First-principles data

formula & space group & system & functional & remark & surface energy [J/m²] \\
\hline
Ru3PtGeSi3 & P4mm & (110) surface, 4.2 Å film & PBEsol & - & 1.43 \\
La$_2$Ir & P$\bar{3}$m1, no. 164 & (10$\bar{1}$0) surface, t$_{film}$ = 3.6 Å & HSE06 & doubtful: it includes the strain energy of another functional's geometry & 0.98 \\
PdAg$_4$Sn & C2/m, no. 12 & (010) surface, t$_{film}$ = 8.5 Å & MACE-MPA-0 (machine-learned potential) & - & 0.81 \\
Ca$_3$Pd$_2$As$_4$ & C2/m, no. 12 & (110) surface, t$_{film}$ = 8.1 Å & MACE-MPA-0 (machine-learned potential) & - & 0.69 \\